Computed values

Crystal, Space group, Case, Method, Remark, Result
wurtzite InN, "P6₃mc, no. 186", "tantalum on the indium site, 1 in 18", r2SCAN, -, substitution energy E_sub -1.77 eV
Sn₂Pb₃S₂Te₃(010) surface, "Cm, no. 8", 8.7 Å film, PBEsol, -, computed E_g 0.78 eV
In₂Sb₂S₃Te₃, "Pm, no. 6", "free-standing 2D crystal, 2 layers", rev-vdW-DF2, doubtful, electron work function 5.32 eV
Zn2In3AlO8, R-3m, "Cd substituting for In, 1 in 6", r²SCAN+rVV10, -, total magnetization of the cell 1 Bohr magnetons; largest on-site spin moment 0.162 Bohr magnetons
Al₂MgS₂Se₂, "P1, no. 1", -, HSE06, -, cell volume per atom 23.9 A^3/atom
Al₂GaScO₆(101̄0) surface, "P3̄m1, no. 164", 10.9 Å film, r2SCAN, -, computed smallest valence-to-conduction band gap at the same k-point 3.016 eV
In₂Rh₃S₂ shandite, -, -, PBEsol, -, elastic stiffness coefficient c33 180.2 GPa; elastic stiffness coefficient c44 44.94 GPa; Hill-averaged Poisson ratio 0.291; longitudinal acoustic velocity (polycrystalline average) 4.829 km s⁻¹; v_t (polycrystal) 2.621 km s⁻¹; Debye temperature from elastic constants 336.0 K
HgHI, "P1, no. 1", "free-standing 2D crystal, 1 layer", PBEsol+D3, -, IP 6.09 eV
Zn₃Ba₄Ge, "Pmm2, no. 25", -, PBEsol, -, density of electronic states g(E) within roughly 0.4 eV on either side of the Fermi level 0.858 states/eV per atom
NiZrGe, "P4/nmm, no. 129", "bismuth on the germanium site, 1 in 8", HSE06, -, substitution energy E_sub 1.43 eV
Ga₆PdBa, "P4/mmm, no. 123", "neutral palladium on the gallium site (next to 3 Ga and 2 Pd), 32-atom cell, from the pure elements", PBEsol, -, defect formation energy 0.10 eV
Pb3Sn2Se5, R-3m, "(11-20) surface, 4.3 Å film", PBEsol, -, γ_surf 0.26 J m⁻²
AgAu, "Pmma, no. 51", -, HSE06, -, computed E_g 0.00 eV
Hf2V3Fe, R-3m, "neutral Hf-on-Fe antisite, 24-atom cell, from the pure elements", LDA, doubtful: it includes the strain energy of another functional's geometry, defect formation energy 1.55 eV
V₅S₄, "I4/m, no. 87", "carbon on the sulfur site, 1 in 12", HSE06, -, density of electronic states g(E) within roughly 0.4 eV on either side of the Fermi level 0.383 states/eV per atom
GaPt₄Sc₅, "P4/mmm, no. 123", -, r2SCAN, -, computed E_g 0.00 eV